Sc4Hf4Co3IrCu4 (space group P-43m, #215) by BEEF-vdW → mean density of states in a window of roughly ±0.4 eV centred on EF 0.763 states/eV per atom
Mo2GeSi3 (space group P4mm, #99), Al_Ge, 1 out of 4 by GGA-PBEsol → mean density of states in a window of roughly ±0.4 eV centred on EF 0.223 states/eV per atom
SrCa2LaIr (space group P2/m, #10), Fe_Ir, 1 out of 6 by HSE → mean density of states in a window of roughly ±0.4 eV centred on EF 0.616 states/eV per atom, spin polarization around the Fermi energy -0.24 %, highest spin moment of any atom 3.102 Bohr magnetons
Rh3Se8 (space group R-3, #148) by HSE → mean density of states in a window of roughly ±0.4 eV centred on EF 0.247 states/eV per atom